With transition-state theory on HSE06-D3(BJ)//r²SCAN+rVV10, we obtain for the reaction Zn-O-H* + Zr(NMe2)4 → Zn-O-Zr(NMe2)3* + HNMe2 (next cycle's ligand exchange; following O-H* + ZnMe2 → O-ZnMe* + CH4 and then O-ZnMe* + H2O → O-Zn(OH)* + CH4; the grafted Zn is bonded to one O and one OH of the surface) on (101)-oriented alpha-cristobalite SiO₂ with a silanol number of 4.9 OH/nm2 (all single silanols) (1.63 nm² cell) (remark: r2SCAN+rVV10 missed its lab check on barriers; a barrierless path may exist; the products lie above the transition state) a log10 surface reaction rate constant (s⁻¹, from the adsorbed state, 100 °C) of 10.3, a log10 surface reaction rate constant (s⁻¹, from the adsorbed state, 200 °C) of 10.8, a log10 surface reaction rate constant (s⁻¹, from the adsorbed state, 300 °C) of 11.2 and a log10 surface reaction rate constant (s⁻¹, from the adsorbed state, 400 °C) of 11.4.
Calculations on the reaction Ge-H* + Hf(NEtMe)4 → Ge-NEtMe* + HfH(NEtMe)3 (ligand's swap with surface hydrogen) on Ge(100)-(2×1), with one H on each dimer atom (1.28 nm² cell) with transition-state theory on r²SCAN+rVV10 (remark: not checked against measurements; crowded by its periodic images; the products lie above the transition state) yield a log10 k_ads→TS (k in s⁻¹) at 100 °C of -0.4, a log10 k_ads→TS (k in s⁻¹) at 200 °C of 2.4, a log10 k_ads→TS (k in s⁻¹) at 300 °C of 4.2 and a log10 k_ads→TS (k in s⁻¹) at 400 °C of 5.4.
With transition-state theory on HSE06-D3(BJ)//r²SCAN+rVV10, we obtain for the reaction CH3* + H* → CH4(g) (recombinative desorption) at two top atoms that face each other across a trough (Al-CH3 and As-H) on AlAs(110) slab, otherwise clean (1.36 nm² cell) (remark: r2SCAN+rVV10 missed its lab check on barriers) a common logarithm of the barrier-crossing rate coefficient in s⁻¹ at 400 °C of 4.0, a common logarithm of the barrier-crossing rate coefficient in s⁻¹ at 550 °C of 5.4 and a common logarithm of the barrier-crossing rate coefficient in s⁻¹ at 700 °C of 6.4.
Calculations on the reaction O-H* + TiCl4 → O-TiCl3* + HCl (first ligand exchange) on hydroxylated bixbyite Y₂O₃(111), OH_br density = 3.1 nm⁻² (br = bridging) (1.94 nm² cell) with transition-state theory on r²SCAN+rVV10 (remark: this method missed its lab check on barriers; a lower path may exist; the products lie above the transition state) yield a log10 k_ads→TS (k in s⁻¹) at 100 °C of 3.2, a log10 k_ads→TS (k in s⁻¹) at 200 °C of 5.2, a log10 k_ads→TS (k in s⁻¹) at 300 °C of 6.5 and a log10 k_ads→TS (k in s⁻¹) at 400 °C of 7.4.
With transition-state theory on RPBE//r²SCAN+rVV10, we obtain for the etch step (*Si)2(*SiH)Si(NH2) + HBr(g) → (*Si)2(*SiH)SiBr + NH3(g) (HBr replacing NH2) on silicon (100)-(2×1) surface whose dimers each carry one NH₂ and one H, with NH₂ always on the same side of the row (1.18 nm² cell) (remark: r2SCAN+rVV10 missed its lab check on barriers; a higher saddle may lie on the way; a lower path may exist; the saddle covers only a later part of the step) a log10 of the elementary-step rate constant in s⁻¹ from the adsorbed state at T = 25 °C of 4.5, a log10 of the elementary-step rate constant in s⁻¹ from the adsorbed state at T = 250 °C of 8.4 and a log10 of the elementary-step rate constant in s⁻¹ from the adsorbed state at T = 600 °C of 10.6.
Calculations on the reaction TiCl4 → TiCl3* + Cl* (dissociative adsorption) on amorphous InGaZnO₄ with no terminating surface groups (1.16 nm² cell) with transition-state theory on RPBE//r²SCAN+rVV10 (remark: r2SCAN+rVV10 missed its lab check on barriers; a lower path may exist; one patch of a glass that a learned potential made) yield a log10 surface reaction rate constant (s⁻¹, from the adsorbed state, 100 °C) of 9.5, a log10 surface reaction rate constant (s⁻¹, from the adsorbed state, 200 °C) of 10.1, a log10 surface reaction rate constant (s⁻¹, from the adsorbed state, 300 °C) of 10.5 and a log10 surface reaction rate constant (s⁻¹, from the adsorbed state, 400 °C) of 10.8.
With transition-state theory on HSE06-D3(BJ)//r²SCAN+rVV10, we obtain for the reaction NH3(g) + CH3* → NH2* + CH4(g) (exchange with a surface group; the molecule's H atom bonds to the surface group's C atom, and the rest of the molecule stays on the surface) at a surface Sc atom next to N on otherwise clean (101̄0)-oriented GaN surface (a neighbouring N bears H, 1.32 nm² cell) (remark: not checked against measurements) a log10 k_ads→TS (k in s⁻¹) at 700 °C of 10.3, a log10 k_ads→TS (k in s⁻¹) at 900 °C of 10.7 and a log10 k_ads→TS (k in s⁻¹) at 1100 °C of 11.0.
With transition-state theory on HSE06-D3(BJ)//r²SCAN+rVV10, we obtain for the reaction O-H* + (O)2Zr(NEtMe)2* → (O)3Zr(NEtMe)* + HNEtMe (later ligand exchange; following O-H* + Zr(NEtMe)4 → O-Zr(NEtMe)3* + HNEtMe and then O-H* + O-Zr(NEtMe)3* → (O)2Zr(NEtMe)2* + HNEtMe; the grafted Zr is bonded to four O of the surface) on hydroxylated monoclinic ZrO₂ (1̄11) with a bridging OH density of 4.5 nm⁻² (1.33 nm² cell) (remark: r2SCAN+rVV10 missed its lab check on barriers; may be largely strain; the products lie above the transition state) a decimal log of the rate constant in s⁻¹ for passing the barrier from an intermediate at 100 °C of 4.7, a decimal log of the rate constant in s⁻¹ for passing the barrier from an intermediate at 200 °C of 6.4, a decimal log of the rate constant in s⁻¹ for passing the barrier from an intermediate at 300 °C of 7.4 and a decimal log of the rate constant in s⁻¹ for passing the barrier from an intermediate at 400 °C of 8.2.